Computed values

| formula | space group | functional | result |
|---|---|---|---|
| KCuScF<sub>6</sub> | C2 | HSE06 | maximum absolute site-projected moment within Cu spheres 0.83 μB |
| Ac<sub>2</sub>NiO<sub>4</sub> | I4/mmm | r²SCAN+U | average Bader charge of Ni 1.25 e; average Bader charge of Ac 2.22 e; average Bader charge of O -1.42 e |
| Rh<sub>2</sub>PdSn | I4/mmm | HSE06 | calculated E<sub>gap</sub> 0.00 eV |
| Pt<sub>5</sub>SnSi | P4/mmm | r²SCAN | shear modulus 76.2 GPa; tensile modulus 205 GPa; ν 0.35; crystal density 16.7 g/cm3; bulk modulus 224 GPa; universal anisotropy 0.53 |
| La<sub>2</sub>MgGe<sub>2</sub> | P4/mbm | HSE06 | calculated E<sub>gap</sub> 0.00 eV |
| SrCaLa2Ni | P4/mmm | r²SCAN | absorption cross section per unit volume of a small sphere in water from 400 to 700 nm 26 μm²/μm³; absorption cross section per unit volume of a small sphere in water from 700 to 1350 nm 6.8 μm²/μm³ |
| FrBa<sub>2</sub>Zn<sub>2</sub>F<sub>9</sub> | R3m | r²SCAN | average Bader charge of Fr 0.94 e; average Bader charge of Ba 1.74 e; average Bader charge of Zn 1.49 e; average Bader charge of F -0.82 e |
| CoRhAsO<sub>6</sub> | P-31c | r²SCAN+U | EFG tensor eigenvalue V<sub>zz</sub> for As 2.66 ×10²¹ V/m²; η of the EFG at As 0.00; absolute value of eQV_zz/h at the arsenic nucleus 20.0 MHz; maximum arsenic nuclear quadrupole resonance (NQR) frequency 9.98 MHz; EFG tensor eigenvalue V<sub>zz</sub> for O -8.37 ×10²¹ V/m²; η of the EFG at O 0.53 |